{"formula": "La4PtSe3", "sg": "Cmmm", "case": "-1% uniaxial strain along [010]", "xc": "r²SCAN", "lattice constant a [Å]": 8.738, "lattice constant b [Å]": 12.29, "lattice constant c [Å]": 4.244, "density [g/cm³]": 7.199, "mean distance to the nearest neighbour [Å]": 3.010, "shortest distance from Se to its first shell of neighbours [Å]": 3.045}
{"formula": "monoclinic Ba₃In₂Bi₄", "sg": "C2/m, monoclinic", "case": "+0.5% [001] uniaxial strain", "xc": "r²SCAN", "lattice constant a [Å]": 18.01, "lattice constant b [Å]": 4.898, "lattice constant c [Å]": 8.449, "density [g/cm³]": 6.953, "mean distance to the nearest neighbour [Å]": 3.202, "shortest distance from In to its first shell of neighbours [Å]": 2.970}
{"formula": "tetragonal V₃Cr₅", "sg": "P4/mmm, tetragonal", "case": "+2% equibiaxial strain in (110)", "xc": "r²SCAN", "lattice constant a [Å]": 2.868, "lattice constant c [Å]": 11.79, "density [g/cm³]": 7.071, "mean distance to the nearest neighbour [Å]": 2.444, "shortest distance from V to its first shell of neighbours [Å]": 2.470, "longest distance from V to its first shell of neighbours [Å]": 2.583}
{"formula": "chalcopyrite CuBSe₂", "case": "-3% equibiaxial strain in (001)", "xc": "HSE", "lattice constant a [Å]": 5.163, "lattice constant c [Å]": 9.880, "density [g/cm³]": 5.859, "mean distance to the nearest neighbour [Å]": 2.140, "shortest distance from Se to its first shell of neighbours [Å]": 2.068, "longest distance from Se to its first shell of neighbours [Å]": 2.068}
{"formula": "Fe7Ni2", "sg": "P-3m1", "case": "+3.6% biaxial strain in the (0001) plane", "xc": "GGA-PBEsol", "lattice constant a [Å]": 4.124, "lattice constant c [Å]": 7.145, "density [g/cm³]": 8.020, "mean distance to the nearest neighbour [Å]": 2.376, "shortest distance from Ni to its first shell of neighbours [Å]": 2.378, "longest distance from Ni to its first shell of neighbours [Å]": 2.514}
{"formula": "rhombohedral Hf₂In₂C", "sg": "R3̄m, rhombohedral", "xc": "GGA-PBEsol", "lattice constant a [Å]": 3.300, "lattice constant c [Å]": 30.20, "density [g/cm³]": 10.47, "mean distance to the nearest neighbour [Å]": 2.466}
{"formula": "MgSiO3 post-perovskite", "sg": "Cmcm", "xc": "r²SCAN", "lattice constant a [Å]": 2.684, "lattice constant b [Å]": 9.080, "lattice constant c [Å]": 6.650, "density [g/cm³]": 4.114, "mean distance to the nearest neighbour [Å]": 1.843, "measured": "MgSiO3 (enstatite, Pbca): density 3.21 g/cm³ (theoretical density)"}
{"formula": "rhombohedral Cd₂Zn₃SSe₄", "sg": "R3m, rhombohedral", "xc": "HSE", "lattice constant a [Å]": 4.111, "lattice constant c [Å]": 50.63, "density [g/cm³]": 5.169, "mean distance to the nearest neighbour [Å]": 2.466}
{"formula": "trigonal Zr₂Pt₃S₃Se₇", "sg": "P3m1, trigonal", "xc": "r2SCAN+D3(BJ)", "lattice constant a [Å]": 3.696, "lattice constant c [Å]": 27.73, "density [g/cm³]": 7.168, "mean distance to the nearest neighbour [Å]": 2.537}
{"formula": "HgZn6S7", "sg": "R3m", "xc": "r²SCAN", "lattice constant a [Å]": 3.850, "lattice constant c [Å]": 66.68, "density [g/cm³]": 4.756, "mean distance to the nearest neighbour [Å]": 2.342}
{"formula": "hexagonal BaCo₂Ge", "sg": "P6₃/mmc, hexagonal", "xc": "GGA-PBEsol", "lattice constant a [Å]": 4.123, "lattice constant c [Å]": 11.10, "density [g/cm³]": 6.661, "mean distance to the nearest neighbour [Å]": 2.529, "shortest distance from Co to its first shell of neighbours [Å]": 2.387, "longest distance from Co to its first shell of neighbours [Å]": 2.407}
{"formula": "TiAu2", "sg": "I4/mmm", "case": "-1.5% biaxial strain in the (110) plane", "xc": "GGA-PBEsol", "lattice constant a [Å]": 3.413, "lattice constant c [Å]": 8.372, "density [g/cm³]": 15.05, "mean distance to the nearest neighbour [Å]": 2.756, "shortest distance from Ti to its first shell of neighbours [Å]": 2.756, "longest distance from Ti to its first shell of neighbours [Å]": 2.806, "measured": "unstrained TiAu2 (C11b, I4/mmm): a = 3.419, c = 8.514 Å"}
{"formula": "monoclinic Ti₃Co₂Ni", "sg": "C2/c, monoclinic", "case": "-1.5% [001] uniaxial strain", "xc": "r²SCAN", "lattice constant a [Å]": 4.947, "lattice constant b [Å]": 13.63, "lattice constant c [Å]": 4.874, "density [g/cm³]": 6.732, "mean distance to the nearest neighbour [Å]": 2.441, "shortest distance from Ni to its first shell of neighbours [Å]": 2.420}
{"formula": "triclinic C₃H₆N₈", "sg": "P1̄, triclinic", "case": "pressurized to 1 GPa", "xc": "r2SCAN+D3(BJ)", "lattice constant a [Å]": 6.069, "density [g/cm³]": 1.882, "mean distance to the nearest neighbour [Å]": 1.165, "shortest distance from N to its first shell of neighbours [Å]": 1.014, "longest distance from N to its first shell of neighbours [Å]": 1.418, "change in volume [%]": -3.938}
{"formula": "hexagonal Mn₃Ga", "sg": "P6₃/mmc, hexagonal", "case": "pressurized to 2 GPa", "xc": "GGA-PBEsol", "remark": "not the ground state", "lattice constant a [Å]": 5.047, "lattice constant c [Å]": 4.078, "density [g/cm³]": 8.657, "mean distance to the nearest neighbour [Å]": 2.443, "shortest distance from Mn to its first shell of neighbours [Å]": 2.416, "longest distance from Mn to its first shell of neighbours [Å]": 2.631, "measured": "Mn3Ga (D0_19, P63/mmc): a = 5.31, c = 4.358 Å (sputtered film on Ru (0001)); Mn3Ga (tetragonal, I4/mmm) at ambient pressure: density 7184 kg/m³ (300 K, from X-ray cell)"}
{"formula": "Mg2Al2S2Se3", "sg": "P-3m1", "xc": "r2SCAN+D3(BJ)", "lattice constant a [Å]": 3.800, "lattice constant c [Å]": 15.63, "density [g/cm³]": 3.429, "mean distance to the nearest neighbour [Å]": 2.371}